We ran DD-r²SCAN on Fe on Ga's site next to interstitial F in wurtzite GaN in P63mc (net spin 3 μB at charge +1 and 4 μB at charge 0, in a metastable form at charge 0) (remark: the same atoms are lower as another defect; may be a broken-symmetry spin state; the pair isn't bound at some charges; such values missed their lab check) and found that its E_em^vert (e⁻ capture, initial q = +1) is 2.48 eV and its vertical photoionisation energy for hole release from charge state +1 is 1.21 eV.
We ran HISS on the point defect Co(B) in c-BN (net spin 1 μB at charge +1 and 2 μB at charge 0) (remark: such values missed their lab check) and found that its E_em^vert (e⁻ capture, initial q = +1) is 4.96 eV, its optical ionization energy (vertical) for electron detrapping from charge 0 is 6.07 eV, its photon energy of vertical emission on hole capture at charge 0, if radiative is 0.59 eV and its vertical photoionisation energy for hole release from charge state +1 is 1.69 eV.
We ran DD-r²SCAN on the C(O)–Vac(O) center in α-quartz SiO2 in P3221, no. 154 (net spin 1 μB at charge +1 and 2 μB at charge 0) (remark: the spin is unsure; a lower electronic state was found; such values missed their lab check) and found that its E_em^vert (e⁻ capture, initial q = +1) is 2.16 eV, its optical ionization energy (vertical) for electron detrapping from charge 0 is 7.59 eV, its photon energy of vertical emission on hole capture at charge 0, if radiative is 2.99 eV and its vertical photoionisation energy for hole release from charge state +1 is 8.42 eV.
We ran HSE06 on the Al(Zn)–Li(Zn) center in InGaZnO4 in P2/m, no. 10 (with its cations ordered, net spin 1 μB at charge +1 and 0 μB at charge 0) (remark: such energies were too low in their lab check) and found that its E_em^vert (e⁻ capture, initial q = +1) is 1.33 eV and its vertical photoionisation energy for hole release from charge state +1 is 1.69 eV.
When the Mo(In)–H(i) center in bixbyite In2O3 in Ia-3, no. 206 (on the In site with 6 O neighbours at a mean 2.19 Å, net spin 1 μB at charge +3 and 2 μB at charge +2) is calculated with HSE06 (remark: the pair isn't bound at some charges; the host also self-traps holes; such energies were too low in their lab check), the photon energy of vertical emission on hole capture at charge +2, if radiative is 0.97 eV.
We ran HSE06 on the point defect Sn(Zr) in m-ZrO2 (net spin 0 μB at charge 0 and 1 μB at charge -1) (remark: one charge is never the lowest (negative U); the host also self-traps holes; such energies were too low in their lab check) and found that its photon energy of vertical emission on hole capture at charge -1, if radiative is 3.34 eV.
We ran r2SCAN on the Zn(Ga)–Vac(Ga) center in GaAs (net spin 1 μB at charge -1 and 0 μB at charge -2) (remark: the same atoms are lower as another defect; the spin is unsure; the pair isn't bound at some charges; such energies were too low in their lab check) and found that its E_em^vert (e⁻ capture, initial q = -1) is 0.44 eV and its vertical photoionisation energy for hole release from charge state -1 is 0.52 eV.
We ran HISS on F on O's site in rutile TiO2 in P42/mnm (net spin 0 μB at charge +1 and 1 μB at charge 0) (remark: depends on the cell's size; the host also self-traps holes; such values missed their lab check) and found that its photon energy of vertical emission on hole capture at charge 0, if radiative is 2.10 eV.